First-principles data

According to MACE-MPA-0+D3(BJ) (machine-learned potential), monoclinic ordered Hf0.5Ti0.5O2 (Pc, No. 7) (-0.5% strain applied along the [100] axis) has a strain-induced change in total energy of 0.233 meV/atom and a longitudinal stress in uniaxial tension (+) or compression (−) of -1.373 GPa. At the PET-OMat-S (machine-learned potential) level, marcasite-type RuSb2 (Pnnm, No. 58) (+1.5% isotropic strain within the (100) plane) shows a strain-induced change in total energy of 4.955 meV/atom and an average in-plane normal stress (+ tensile, − compressive) of 2.458 GPa. At the DFT-PBEsol level, orthorhombic Al12 Mo1 Ta2 W1 (Pmmm, No. 47) (shear strain of +1.5% between the [001] and [010] directions) shows a strain-induced change in total energy of 1.143 meV/atom and a σ_shear of 1.598 GPa. At the DFT-PBE level, rock-salt LaP (Fm-3m) (-2.4% biaxial strain in the (001) plane) shows a strain-induced change in total energy of 20.00 meV/atom and an average in-plane normal stress (+ tensile, − compressive) of -5.099 GPa. According to DFT-PBE, Zn2SiO4 (I-42d) (+4.5% shear strain between [110] and [001]) has a strain-induced change in total energy of 4.974 meV/atom and a σ_shear of 2.981 GPa. At the PET-OMAD-S (machine-learned potential) level, orthorhombic Al2 In2 N3 P1 (Pmm2, No. 25) (+1.5% isotropic strain within the (001) plane) shows a strain-induced change in total energy of 2.890 meV/atom and an average in-plane normal stress (+ tensile, − compressive) of 2.007 GPa. At the PET-MAD-S 1.6 (machine-learned potential) level, Hf3ZrO8 (P-42m) (-0.5% biaxial strain in the (001) plane) shows a strain-induced change in total energy of 1.088 meV/atom and an average in-plane normal stress (+ tensile, − compressive) of -3.084 GPa. According to DFT-PBEsol, 18H-SiC (+1% isotropic strain within the (11-20) plane) has a strain-induced change in total energy of 3.455 meV/atom and an average in-plane normal stress (+ tensile, − compressive) of 5.344 GPa. At the PET-OMAD-S (machine-learned potential) level, hexagonal Bi1 Ti3 (P63/mmc, No. 194) (-1% isotropic strain within the (0001) plane) shows a strain-induced change in total energy of 2.160 meV/atom and an average in-plane normal stress (+ tensile, − compressive) of -1.726 GPa. At the PET-OMat-S (machine-learned potential) level, trigonal Ag1 Cl2 Cu1 (P3m1, No. 156) (-2.4% isotropic strain within the (0001) plane) shows a strain-induced change in total energy of 2.996 meV/atom and an average in-plane normal stress (+ tensile, − compressive) of -0.860 GPa. According to SevenNet-l3i5 (machine-learned potential), orthorhombic Ge1 Se1 Sn1 Te1 (Amm2, No. 38) (-1.5% isotropic strain within the (001) plane) has a strain-induced change in total energy of 4.783 meV/atom and an average in-plane normal stress (+ tensile, − compressive) of -1.830 GPa. At the rigid-ion Morse (force field) level, orthorhombic ordered Zr0.5Ti0.5O2 (Cmmm, No. 65) (+1.6% isotropic strain within the (100) plane) shows a strain-induced change in total energy of 8.477 meV/atom and an average in-plane normal stress (+ tensile, − compressive) of 7.116 GPa.